Q: What does rev-vdW-DF2 give for a two-dimensional structure of Bi<sub>2</sub>Sb<sub>4</sub>SeTe<sub>8</sub> (Cm) (1 layer)?
A: The E<sub>f</sub> is -0.10 eV per atom.

Task: estimate the PBEsol+DMFT result for Ga<sub>3</sub>Co<sub>4</sub>Hf<sub>2</sub>(001) (C2/m) (7.8 Å film).
Answer: maximum long-time d-shell magnetic moment in the paramagnetic phase 0.306 μB, maximum equal-time d-shell moment 1.448 μB and quasiparticle mass renormalisation 1.354

Task: estimate the r²SCAN result for a Ba dopant on a Cs site in AuCuCs<sub>2</sub>Br<sub>6</sub> (I4/mmm) (1 in 8).
Answer: cell length a 7.606 angstrom, unit cell dimension c 11.18 angstrom, mean dopant–neighbour distance over the 12 closest atoms 3.707 angstrom and relative change in mean atomic volume -2.873 %

Task: estimate the r2SCAN+D3(BJ)-ATM result for a neutral vacant Cl site in a sheet of CaOCl (24-atom cell, from the pure elements) (remark: doubtful: it includes the strain energy of another functional's geometry).
Answer: energy of formation 2.76 eV

Q: What does r2SCAN+SOC give for RhNb<sub>4</sub>Ta<sub>3</sub>(110) (P4/mmm) (11.5 Å film)?
A: The density of states within about 0.2 eV of the Fermi energy is 1.101 states/eV per atom.

Task: estimate the r2SCAN-L result for a Pt dopant on a Mg site (site 2 of 2) in Mg<sub>2</sub>SiO<sub>4</sub> (P-3m1) (1 in 12).
Answer: net magnetic moment of the simulation cell (spin only) 2 μB and largest on-site spin moment 1.345 μB

Task: estimate the r²SCAN result for Ti<sub>4</sub>Zr (I4/m).
Answer: E<sub>f</sub> 0.08 eV per atom

Task: estimate the r²SCAN result for a neutral vacant Ag site in Ag<sub>2</sub>La<sub>5</sub>Sb (I4/mcm) (32-atom cell).
Answer: density of states within about 0.4 eV of the Fermi energy 1.183 states/eV per atom

Q: What does SCAN+rVV10 give for V2Te3 (R-3c)?
A: The density of states within about 0.4 eV of the Fermi energy is 0.700 states/eV per atom and the largest on-site spin moment is 2.171 μB.

Q: What does LDA give for ZnHgBeTe<sub>3</sub> (Imm2)?
A: The hole effective mass m<sub>h</sub>* harmonically averaged over directions is 0.141 mₑ.

Task: estimate the r²SCAN result for a neutral vacant Sr site (site 2 of 2) in NiIrSr<sub>2</sub> (R3m) (28-atom cell).
Answer: mean outward displacement of first-shell atoms from the defect site -0.007 angstrom and largest displacement of a host atom 0.040 angstrom

Q: What does PBEsol give for Cr<sub>4</sub>W<sub>3</sub>V (P4/mmm)?
A: The incompressibility is 285 GPa.

Q: What does SG4 give for Ge<sub>15</sub>C (P1)?
A: The density of states within about 0.4 eV of the Fermi energy is 0.082 states/eV per atom.

Task: estimate the r²SCAN result for Mg substituting for Mn in MnPd2Au (P4/mmm) (25% Mg).
Answer: density of states within about 0.4 eV of the Fermi energy 0.433 states/eV per atom, spin polarization around the Fermi energy -6.42 %, net magnetic moment of the simulation cell (spin only) 13.56 μB and largest on-site spin moment 4.327 μB

Q: What does GAM give for a neutral vacant Co site (next to 11 Co and 1 Rh) in Co<sub>8</sub>Rh (I4/mmm) (27-atom cell)?
A: The density of states within about 0.4 eV of the Fermi energy is 1.091 states/eV per atom, the spin polarization around the Fermi energy is -75.11 %, the net magnetic moment of the simulation cell (spin only) is 43.5 μB and the largest on-site spin moment is 1.872 μB.

Q: What does r2SCAN+rVV10 give for a neutral vacant Ge site (site 2 of 3) in NiPt<sub>3</sub>Ca<sub>2</sub>Ge<sub>4</sub> (P-4m2) (30-atom cell, from the pure elements) (remark: doubtful)?
A: The energy of formation is 1.15 eV.

Task: estimate the LDA result for a Pd dopant on a Co site in Co<sub>2</sub>MgP<sub>2</sub> (I4/mmm) (1 in 10) (remark: doubtful: it includes the strain energy of another functional's geometry).
Answer: substitution energy 0.99 eV

Task: estimate the HSE06 result for SnScO<sub>2</sub>(11-20) (R-3m) (6.4 Å film) (remark: doubtful: it includes the strain energy of another functional's geometry).
Answer: γ<sub>surf</sub> 1.01 J/m^2

Task: estimate the r2SCAN+SOC result for a neutral vacant Zn site (next to 4 Te) in Zn<sub>3</sub>CdS<sub>2</sub>Te<sub>2</sub> (P3m1) (32-atom cell, from the pure elements) (remark: doubtful).
Answer: energy of formation 2.06 eV

Task: estimate the HSE06 result for B<sub>7</sub>P<sub>4</sub>AsSb<sub>2</sub> (Cm).
Answer: computed widest gap in the density of states around E<sub>F</sub> 1.358 eV and computed HOMO-LUMO energy gap ΔE<sub>HL</sub> 1.358 eV

Q: What does r2SCAN+SOC give for a neutral Pd antisite on the Ta site in Cu<sub>4</sub>PdTa (F-43m) (24-atom cell)?
A: The density of states within about 0.4 eV of the Fermi energy is 0.445 states/eV per atom.

Q: What does HSE06 give for Ni<sub>6</sub>YGe<sub>6</sub>(10-11) (P6/mmm) (7.7 Å film) (remark: doubtful: it includes the strain energy of another functional's geometry)?
A: The γ<sub>surf</sub> is 1.32 J/m^2.

Q: What does r²SCAN give for Al<sub>3</sub>Pt<sub>2</sub>Ba<sub>2</sub> (C2/m)?
A: The density of states within about 0.4 eV of the Fermi energy is 0.518 states/eV per atom, the G<sub>H</sub> is 31.20 GPa, the E<sub>Hill</sub> is 81.29 GPa, the VRH Poisson's ratio is 0.302, the polycrystalline longitudinal sound velocity is 3.872 km s⁻¹ and the transverse elastic wave velocity in the polycrystal is 2.060 km s⁻¹.

Task: estimate the PBEsol result for a neutral Ti antisite on the Al site (next to 9 Al and 3 Ti) in Al<sub>3</sub>AgTi (R3m) (35-atom cell).
Answer: density of states within about 0.4 eV of the Fermi energy 0.582 states/eV per atom